Relaxed structures from a DFT study of a Ga vacancy near the interface of Al2O3 on In0.5Ga0.5As(110)

They can include metastable forms and reference structures, such as a clean host or a free molecule. Learned potentials proposed many of the starting structures, and made any amorphous part.

A periodic cell (Al120As108Ga59H8In48O180, charge -2, net moment 1 μB), relaxed in HSE06:
523
Lattice="11.849 12.4576 0 -11.849 12.4576 0 0.4713 -0.3127 30.4117" pbc="T T T"
As 1.643 4.109 0.17
As 1.63 8.21 0.203
As 7.372 8.242 0.173
As -4.482 8.253 0.18
As 1.646 16.563 0.174
As 1.634 20.666 0.212
As -10.221 12.414 0.343
As 1.629 12.404 0.318
As -4.018 16.591 0.43
As 7.815 16.573 0.412
Ga 3.094 6.165 0.502
Ga 3.097 18.619 0.512
Ga -2.949 6.434 0.649
Ga 9.091 14.335 0.612
Ga -2.75 14.362 0.63
Ga -2.922 18.897 0.628
Ga -2.894 10.023 0.713
Ga 8.959 10.016 0.686
Ga 2.735 10.274 0.848
As -4.081 12.277 0.83
As 7.76 12.26 0.83
Ga -9.119 10.276 0.855
Ga -9.1 14.529 0.891
Ga 2.744 14.523 0.888
H -3.264 12.292 2.108
H 8.573 12.274 2.11
In 0.221 4.107 2.375
In 0.273 8.198 2.444
In 0.233 16.572 2.379
In -5.78 8.194 2.469
In 6.08 8.189 2.466
In -11.686 12.34 2.517
In 0.179 12.339 2.505
In -5.72 16.604 2.497
In 6.123 16.596 2.488
In 0.278 20.66 2.455
As -1.367 2.011 2.629
As 4.45 6.147 2.588
As -1.412 6.179 2.557
As -7.43 10.241 2.629
As -1.394 10.226 2.639
As 4.423 10.232 2.629
As -1.349 14.471 2.631
As 4.466 14.548 2.629
As -7.38 14.558 2.632
As -1.404 18.641 2.555
As 4.452 18.603 2.597
As -1.402 22.679 2.629
In -5.996 12.381 2.693
In 5.855 12.375 2.701
As 1.685 4.093 4.594
Ga -2.817 6.161 4.634
As -4.222 8.218 4.592
As 1.738 8.193 4.622
As 7.627 8.215 4.599
As -10.133 12.377 4.646
As 1.727 12.371 4.637
Ga -2.842 14.45 4.649
As -4.185 16.539 4.623
As 7.658 16.537 4.614
As 1.692 16.553 4.597
Ga -2.81 18.621 4.636
As 1.733 20.655 4.638
Ga 3.128 6.124 4.666
Ga -8.782 10.285 4.71
Ga -2.854 10.288 4.654
Ga 3.077 10.279 4.715
Ga 8.996 10.286 4.654
As -4.248 12.377 4.669
As 7.598 12.374 4.683
Ga 9.001 14.448 4.665
Ga -8.785 14.486 4.704
Ga 3.066 14.485 4.702
Ga 3.128 18.588 4.672
In 0.102 4.063 6.691
As -1.487 6.144 6.721
As 4.456 6.129 6.739
In -5.804 8.213 6.693
In 0.109 8.217 6.671
In 6.052 8.206 6.709
As -7.392 10.299 6.741
As -1.482 10.302 6.706
In -11.737 12.385 6.724
In 0.121 12.376 6.708
As -1.483 14.445 6.724
In -5.783 16.525 6.72
In 0.107 16.53 6.688
In 6.054 16.522 6.703
As -1.487 18.605 6.731
As 4.456 18.593 6.742
In 0.103 20.681 6.693
As -1.49 22.766 6.714
As -1.501 1.989 6.76
As 4.464 10.292 6.756
In -5.812 12.388 6.776
In 6.04 12.386 6.797
As -7.409 14.466 6.765
As 4.437 14.459 6.765
As 1.662 4.062 8.803
Ga -2.863 6.137 8.801
Ga 3.055 6.128 8.785
As -4.223 8.219 8.78
As 1.694 8.214 8.755
As 7.629 8.22 8.799
Ga -8.794 10.298 8.786
Ga -2.858 10.3 8.771
Ga 3.073 10.287 8.813
Ga 8.991 10.305 8.791
As -10.161 12.383 8.813
As -4.222 12.38 8.841
As 1.696 12.364 8.798
Ga -2.841 14.447 8.816
Ga -8.796 14.461 8.838
Ga 3.045 14.455 8.835
As -4.211 16.519 8.816
As 1.674 16.529 8.793
As 7.62 16.516 8.801
Ga -2.849 18.605 8.827
Ga 3.047 18.605 8.782
As 1.678 20.684 8.782
As 7.614 12.378 8.878
Ga 8.993 14.442 8.876
As 4.443 6.122 10.822
In 0.085 8.207 10.824
As -7.417 10.303 10.823
As -1.505 10.295 10.826
As 4.407 18.607 10.835
As -1.507 22.778 10.839
In 0.086 4.033 10.919
As -1.506 6.12 10.878
In -5.843 8.214 10.85
In 6.04 8.199 10.898
As 4.46 10.287 10.863
In -5.847 12.394 10.911
In 0.106 12.369 10.886
In 11.956 12.381 10.916
As 4.39 14.439 10.921
As -7.441 14.457 10.919
As -1.487 14.452 10.894
In -5.806 16.508 10.908
In 0.095 16.536 10.899
In 5.98 16.509 10.852
As -1.495 18.615 10.911
In 0.094 20.709 10.884
As -1.535 1.976 11.001
In 6.021 12.391 10.983
Ga -2.961 10.328 12.832
Ga -2.938 6.107 12.921
Ga 3.087 6.109 12.88
As -4.27 8.199 12.938
As 1.714 8.187 12.857
Ga -8.768 10.304 12.893
Ga 3.108 10.253 12.931
Ga 9.033 10.332 12.949
As 1.725 12.326 12.948
Ga 3.007 18.665 12.876
As 1.709 4.031 12.981
As 7.636 8.237 12.964
As -10.175 12.356 13.015
As -4.283 12.418 12.994
Ga -8.775 14.41 13.037
Ga -2.869 14.449 12.976
Ga 3.035 14.448 13.026
As -4.238 16.535 13.012
As 7.541 16.502 12.953
As 1.697 16.553 12.97
Ga -2.867 18.613 13.01
As 1.639 20.73 12.981
As 7.526 12.344 13.118
Ga 8.878 14.402 13.101
In -0.029 8.204 14.793
As -1.596 10.259 14.825
As -1.473 6.041 14.915
As 4.427 6.182 14.937
As -7.289 10.377 14.866
In 0.008 12.301 14.918
In 5.822 16.543 14.926
In -5.869 8.201 15.032
As 4.425 10.259 15.033
In 11.738 12.204 14.979
As -1.389 14.466 14.978
As 4.296 18.654 14.957
In -0.053 20.916 15.049
In 0.156 3.985 15.097
In 6.072 8.235 15.067
As 10.002 10.314 15.139
As -7.394 14.438 15.138
In -5.862 16.522 15.104
In 0.13 16.575 15.072
As -1.469 18.652 15.071
As -1.509 1.961 15.202
As 4.361 14.426 15.159
In -5.636 12.43 15.285
In 6.074 12.349 15.437
Ga 2.629 6.408 16.609
Ga 2.579 18.878 16.748
Ga 2.724 9.987 16.785
Ga -8.815 10.316 16.76
Ga -2.94 10.274 16.893
As -10.201 12.39 16.926
Ga -2.729 6.124 17.013
As 1.645 12.271 16.959
Ga -9.023 14.506 17.026
As -3.972 16.207 16.97
As 7.422 16.794 17.029
As -4.262 8.107 17.137
As 1.075 8.209 17.061
Ga 2.773 14.479 17.076
Ga -2.907 18.393 17.083
As 1.402 20.945 17.186
As 1.574 4.275 17.276
As 7.38 7.833 17.322
Ga -2.312 14.222 17.279
As 1.431 16.697 17.347
As -4.058 12.42 17.401
Ga 9.886 14.336 17.672
H 6.463 17.614 17.844
H -7.814 10.463 17.987
H 3.439 9.588 18.227
O -1.473 22.583 18.22
O 3.55 6.699 18.266
O -1.543 10.009 18.269
H -4.74 16.294 18.274
O -1.125 15.291 18.437
O 3.617 19.003 18.356
O -0.606 2.87 18.539
As 7.68 14.907 18.49
Al 9.028 9.189 18.555
O -1.803 5.536 18.814
O -8.434 13.952 18.915
O 3.337 13.951 18.915
O -1.926 18.067 18.87
O -1.442 12.957 19.022
O 10.532 13.006 19.01
O -6.861 16.6 19.128
Al -0.602 16.896 19.097
Al -0.361 4.536 19.175
Al -0.911 11.367 19.192
O 5.075 16.395 19.236
Al 10.985 11.319 19.254
Al -9.718 12.588 19.299
Al 2.069 12.607 19.32
Al 3.816 5.39 19.389
Al 3.821 8.009 19.422
O 5.783 11.921 19.531
Al 3.941 17.686 19.465
Al -4.803 8.431 19.598
O -6.681 9.007 19.559
O 5.159 9.148 19.632
O 7.826 10.133 19.617
Al 3.871 20.268 19.573
Al 6.91 8.562 19.715
Al -2.127 9.12 19.704
O -3.82 9.873 19.689
O 0.722 11.174 19.741
O 0.825 23.639 19.727
O -3.065 7.654 19.79
O -3.13 20.357 19.787
Al -0.747 14.298 19.946
Al -0.568 1.867 20.049
Al -7.813 15.217 19.98
O -5.592 11.591 20.057
Al 4.024 15.105 20.076
O 2.797 4.163 20.218
Al -2.819 6.023 20.199
O 1.027 13.821 20.248
Al -2.876 18.723 20.233
O 1.164 1.333 20.342
O 2.23 8.373 20.298
Al -6.981 10.598 20.304
Al 4.811 10.772 20.311
O -8.627 11.275 20.252
O 3.104 11.296 20.268
O 2.863 16.539 20.283
O 0.702 5.704 20.39
O 4.514 6.65 20.449
O -5.893 14.819 20.406
Al 6.463 16.347 20.41
Al -5.581 16.551 20.366
O 2.335 20.816 20.383
O -4.463 5.445 20.495
Al 1.83 10.103 20.515
O -4.512 17.957 20.514
O 0.772 18.135 20.48
O 4.6 18.963 20.518
Al 6.284 13.086 20.63
Al 1.901 22.564 20.557
O -0.602 8.537 20.666
O -1.81 10.748 20.75
Al -5.552 13.173 20.729
O -0.978 16.066 20.715
O -0.87 3.642 20.783
Al -3.78 11.216 20.752
Al 0.769 7.412 20.872
O 10.214 10.895 20.875
Al 8.466 11.075 20.924
O 5.786 14.753 20.927
Al 0.886 19.8 21.02
O 8.013 12.836 21.058
O -3.826 13.004 21.097
O -0.548 20.77 21.108
O -5.1 7.97 21.375
O 6.717 7.993 21.435
Al 1.679 4.633 21.497
Al 1.74 17.076 21.532
Al -5.82 6.315 21.577
Al 5.897 6.394 21.558
O -1.215 13.66 21.684
O 10.644 13.679 21.676
O 3.454 14.443 21.664
O -8.263 14.672 21.674
Al 1.92 1.799 21.839
O -2.018 5.945 21.847
Al 1.768 14.217 21.779
O -2.043 18.459 21.822
O -6.427 17.035 21.866
O 5.621 17.018 21.931
Al -0.702 9.954 21.957
O 5.29 12.704 22.024
Al -0.662 22.357 22.019
O 1.15 9.947 22.142
O -6.852 10.195 22.088
O 5.02 10.198 22.069
O -6.609 12.898 22.063
Al 8.946 13.856 22.145
Al -1.666 4.208 22.245
Al -2.869 13.9 22.219
Al -1.688 16.735 22.197
O 1.23 22.454 22.185
O -4.093 10.506 22.389
O 1.176 3.22 22.53
Al -5.379 9.259 22.533
O 7.83 10.451 22.464
O 1.134 15.667 22.501
Al 6.466 9.291 22.579
O -3.144 15.632 22.59
O 8.716 15.6 22.578
O 2.629 5.465 22.712
O 0.567 7.073 22.684
O 2.741 17.872 22.741
Al 4.915 14.37 22.782
O 0.693 19.444 22.825
Al -1.121 19.755 22.828
Al -1.221 7.154 22.978
O 1.355 12.942 22.955
Al 11.47 12.904 23.038
O -10.417 12.992 22.99
Al -7.011 14.448 22.993
O 5.175 6.634 23.147
Al -0.435 12.877 23.057
O 5.258 19.096 23.148
O -1.437 8.878 23.178
Al -7.082 11.617 23.214
Al 4.767 11.572 23.238
Al 4.337 5.058 23.316
O -0.85 11.237 23.284
Al 4.469 17.476 23.312
O -1.393 21.413 23.348
O 11.094 11.284 23.366
O -0.721 4.395 23.712
Al 1.938 9.668 23.692
O -2.924 12.914 23.697
O 8.94 12.921 23.659
O -0.75 16.812 23.674
Al 1.988 22.12 23.741
O 2.876 8.197 23.83
O 6.483 14.384 23.825
Al 1.965 6.635 23.904
Al -3.898 11.4 23.94
O -5.399 14.437 23.89
O 4.333 15.828 23.925
O 2.937 20.648 23.875
Al 7.971 11.426 24.005
O -7.559 15.902 24.033
Al 2.068 19.04 23.952
O -8.614 10.909 24.142
O 3.188 10.89 24.101
O 4.127 13.18 24.094
Al -4.259 15.777 24.098
Al 7.562 15.759 24.075
O -5.673 8.764 24.18
O 6.117 8.755 24.196
O -5.597 11.703 24.183
O 6.259 11.654 24.209
O -7.751 13.214 24.151
Al 0.443 15.453 24.245
O -0.663 1.597 24.339
Al 0.479 3.01 24.284
Al 4.52 7.671 24.394
Al 2.377 13.025 24.42
O -0.69 14.017 24.365
Al 4.581 20.114 24.394
Al -9.487 13.035 24.507
O -1.66 19.183 24.5
O -1.722 6.713 24.604
Al -1.143 10.041 24.586
O -4.946 17.216 24.651
O 6.85 17.175 24.68
Al -1.076 22.576 24.674
O 3.601 6.045 24.901
O 0.684 9.694 24.9
O 2.07 14.694 24.903
O 3.702 18.481 24.919
O 2.075 2.256 24.972
O -2.986 10.294 24.953
O 8.914 10.373 25.023
O 0.754 22.206 24.976
Al -0.607 5.348 25.243
Al 6.001 13.167 25.18
Al -2.356 13.753 25.21
Al 9.515 13.776 25.165
Al -0.573 17.841 25.154
Al -5.853 13.133 25.267
O -3.044 15.385 25.338
O 8.808 15.401 25.313
O 0.908 6.413 25.377
O 0.986 18.835 25.41
Al 3.719 15.243 25.452
Al -8.139 15.272 25.565
O 0.258 3.86 25.839
O 0.259 16.322 25.787
Al -5.262 8.523 25.89
Al 6.553 8.499 25.902
Al 3.298 11.014 25.935
O -4.133 12.934 25.949
O 7.716 12.942 25.901
O -4.311 7.007 26.05
Al -8.495 11.028 25.971
O 2.059 12.271 25.986
O -4.291 19.478 26.014
Al -2.526 19.506 26.017
Al -2.564 7.035 26.139
O -6.984 8.187 26.121
O 4.819 8.167 26.126
O -9.737 12.283 26.068
O 4.893 11.407 26.303
O -6.898 11.493 26.324
O -6.835 14.273 26.337
O 5.009 14.252 26.278
Al -4.981 17.793 26.274
Al 6.848 17.771 26.298
O -1.077 10.316 26.365
O -1.035 22.797 26.472
Al 3.801 5.638 26.631
Al 3.829 18.059 26.646
O 3.013 4.012 26.73
O -1.634 5.658 26.743
O 3.032 16.435 26.661
O -1.61 18.133 26.671
O 2.506 9.708 26.81
Al 0.65 9.947 26.753
Al -2.858 10.111 26.777
Al 8.986 10.093 26.803
O 10.098 13.893 26.823
Al 0.711 22.405 26.811
O -4.692 9.829 26.924
O 7.136 9.8 26.934
O -1.773 13.876 26.861
O 2.574 22.178 26.856
O 5.393 5.48 27.069
Al 1.185 6.82 27.128
Al -2.868 15.523 27.13
Al 8.988 15.503 27.117
O 5.405 17.916 27.149
Al 1.228 19.261 27.138
Al 1.339 3.677 27.227
Al 1.35 16.129 27.15
O -2.375 20.81 27.207
O -2.397 8.372 27.269
O 2.898 6.973 27.43
O 2.945 19.417 27.44
Al 3.734 8.576 27.505
O -4.107 16.786 27.473
O 7.753 16.766 27.47
Al 3.789 21.019 27.513
O 0.301 8.276 27.572
O 0.346 20.72 27.586
Al -6.068 10.746 27.694
Al 5.739 10.719 27.675
Al -3.912 12.816 27.707
Al 1.76 12.805 27.736
Al 7.895 12.798 27.665
O 0.957 1.988 27.804
Al -10.05 12.8 27.83
O 0.945 14.455 27.76
O 0.753 5.271 27.937
O 0.507 11.483 27.925
O 0.777 17.701 27.923
O -2.761 11.482 27.967
O 9.051 11.483 27.964
Al 4.945 13.669 28.022
O 0.56 23.931 27.981
Al -6.868 13.687 28.086
Al -0.758 1.855 28.198
O 6.266 12.334 28.249
O 3.373 13.029 28.23
Al -0.757 14.335 28.203
O 8.046 14.438 28.228
O -1.442 3.504 28.284
Al -0.984 5.204 28.326
O -5.543 12.35 28.302
O -8.435 13.049 28.308
O -3.799 14.464 28.256
O -1.447 15.981 28.266
Al -0.973 17.675 28.257
O -7.063 9.577 28.484
O 4.735 9.567 28.49
Al -1.184 8.252 28.604
Al -1.179 20.694 28.555
Al 10.732 11.467 28.698
Al -1.111 11.496 28.761
Al -4.877 15.796 28.841
Al 6.958 15.765 28.816
O 5.437 15.021 28.965
O -6.396 15.053 29.013
O -1.337 6.598 29.33
O -1.334 19.046 29.292
O 10.698 13.156 29.448
O -1.283 22.257 29.428
O -1.259 9.82 29.465
O -1.137 13.189 29.473
H 4.635 5.86 29.76
H 4.644 18.317 29.778
